Computed values

Boltzmann equation in PET-MAD, on a structure that the potential relaxed and DFT didn't predicts that KCuHgSiTe4 (No. 144) (temperature: 300) has a wave-like tunneling fraction of κ_L at 300 K from the Boltzmann transport equation with a machine learning potential of 42.63 %, a Γ_4ph/Γ_total of heat-carrying modes (300 K, BTE, ML potential) of 15.4 %, a MFP below which phonons contribute 50% of κ_lat at 300 K (ML potential, BTE) of 18.7 nm, a 300 K lattice thermal conductivity (LTC) along a from the Peierls–Boltzmann equation using a machine-learned potential of 0.30 W/mK, a κ_lat along the b axis at 300 K from the phonon Boltzmann equation with a machine-learned potential of 0.30 W/mK and a lattice contribution to the c-axis thermal conductivity at 300 K from Boltzmann transport theory with a machine learning potential (MLP) of 0.31 W/mK.
Boltzmann equation in PET-OMat, on a structure that the potential relaxed and DFT didn't predicts that CeHfO4 (P2/c) (temperature: 300) has a wave-like tunneling fraction of κ_L at 300 K from the Boltzmann transport equation with a machine learning potential of 9.88 %, a Γ_4ph/Γ_total of heat-carrying modes (300 K, BTE, ML potential) of 4.0 %, a MFP below which phonons contribute 50% of κ_lat at 300 K (ML potential, BTE) of 10.6 nm, a 300 K lattice thermal conductivity (LTC) along a from the Peierls–Boltzmann equation using a machine-learned potential of 4.64 W/mK, a κ_lat along the b axis at 300 K from the phonon Boltzmann equation with a machine-learned potential of 3.45 W/mK and a lattice contribution to the c-axis thermal conductivity at 300 K from Boltzmann transport theory with a machine learning potential (MLP) of 4.65 W/mK.
Boltzmann equation in PET-MAD, on a structure that the potential relaxed and DFT didn't predicts that Ga2OF4 (No. 9) (temperature: 300) has a wave-like tunneling fraction of κ_L at 300 K from the Boltzmann transport equation with a machine learning potential of 7.00 %, a Γ_4ph/Γ_total of heat-carrying modes (300 K, BTE, ML potential) of 6.0 %, a MFP below which phonons contribute 50% of κ_lat at 300 K (ML potential, BTE) of 27.7 nm, a 300 K lattice thermal conductivity (LTC) along a from the Peierls–Boltzmann equation using a machine-learned potential of 5.03 W/mK, a κ_lat along the b axis at 300 K from the phonon Boltzmann equation with a machine-learned potential of 5.51 W/mK and a lattice contribution to the c-axis thermal conductivity at 300 K from Boltzmann transport theory with a machine learning potential (MLP) of 6.75 W/mK.
Boltzmann equation in PET-OMat, on a structure that the potential relaxed and DFT didn't gives BaNd2BeO5 (No. 140) (temperature: 300) a wave-like tunneling fraction of κ_L at 300 K from the Boltzmann transport equation with a machine learning potential of 10.61 %, a Γ_4ph/Γ_total of heat-carrying modes (300 K, BTE, ML potential) of 5.8 %, a MFP below which phonons contribute 50% of κ_lat at 300 K (ML potential, BTE) of 24.2 nm, a 300 K lattice thermal conductivity (LTC) along a from the Peierls–Boltzmann equation using a machine-learned potential of 4.17 W/mK, a κ_lat along the b axis at 300 K from the phonon Boltzmann equation with a machine-learned potential of 4.17 W/mK and a lattice contribution to the c-axis thermal conductivity at 300 K from Boltzmann transport theory with a machine learning potential (MLP) of 4.89 W/mK.
Boltzmann equation in PET-MAD, on a structure that the potential relaxed and DFT didn't predicts that HgCdS2 (No. 122) (temperature: 300, grain: 50) has a wave-like tunneling fraction of κ_L at 300 K from the Boltzmann transport equation with a machine learning potential of 23.54 %, a Γ_4ph/Γ_total of heat-carrying modes (300 K, BTE, ML potential) of 37.4 %, a MFP below which phonons contribute 50% of κ_lat at 300 K (ML potential, BTE) of 5.4 nm, a 300 K lattice thermal conductivity (LTC) along a from the Peierls–Boltzmann equation using a machine-learned potential of 0.60 W/mK, a κ_lat along the b axis at 300 K from the phonon Boltzmann equation with a machine-learned potential of 0.60 W/mK and a lattice contribution to the c-axis thermal conductivity at 300 K from Boltzmann transport theory with a machine learning potential (MLP) of 0.66 W/mK.
Boltzmann equation in PET-MAD, on a structure that the potential relaxed and DFT didn't predicts that Mg2ZnO3 (No. 71) (temperature: 300) has a wave-like tunneling fraction of κ_L at 300 K from the Boltzmann transport equation with a machine learning potential of 4.00 %, a Γ_4ph/Γ_total of heat-carrying modes (300 K, BTE, ML potential) of 8.0 %, a MFP below which phonons contribute 50% of κ_lat at 300 K (ML potential, BTE) of 66.5 nm, a 300 K lattice thermal conductivity (LTC) along a from the Peierls–Boltzmann equation using a machine-learned potential of 16.29 W/mK, a κ_lat along the b axis at 300 K from the phonon Boltzmann equation with a machine-learned potential of 14.26 W/mK and a lattice contribution to the c-axis thermal conductivity at 300 K from Boltzmann transport theory with a machine learning potential (MLP) of 13.83 W/mK.
Boltzmann equation in PET-MAD, on a structure that the potential relaxed and DFT didn't gives AgCu3O2 (No. 72) (temperature: 300) a wave-like tunneling fraction of κ_L at 300 K from the Boltzmann transport equation with a machine learning potential of 20.22 %, a Γ_4ph/Γ_total of heat-carrying modes (300 K, BTE, ML potential) of 19.1 %, a MFP below which phonons contribute 50% of κ_lat at 300 K (ML potential, BTE) of 2.8 nm, a 300 K lattice thermal conductivity (LTC) along a from the Peierls–Boltzmann equation using a machine-learned potential of 1.68 W/mK, a κ_lat along the b axis at 300 K from the phonon Boltzmann equation with a machine-learned potential of 1.60 W/mK and a lattice contribution to the c-axis thermal conductivity at 300 K from Boltzmann transport theory with a machine learning potential (MLP) of 1.80 W/mK.
Boltzmann equation in PET-MAD, on a structure that the potential relaxed and DFT didn't gives NaHf4TiCo5Sb4Te2 (No. 156) (temperature: 300) a wave-like tunneling fraction of κ_L at 300 K from the Boltzmann transport equation with a machine learning potential of 3.65 %, a Γ_4ph/Γ_total of heat-carrying modes (300 K, BTE, ML potential) of 5.1 %, a MFP below which phonons contribute 50% of κ_lat at 300 K (ML potential, BTE) of 25.9 nm, a 300 K lattice thermal conductivity (LTC) along a from the Peierls–Boltzmann equation using a machine-learned potential of 6.21 W/mK, a κ_lat along the b axis at 300 K from the phonon Boltzmann equation with a machine-learned potential of 6.21 W/mK and a lattice contribution to the c-axis thermal conductivity at 300 K from Boltzmann transport theory with a machine learning potential (MLP) of 1.00 W/mK.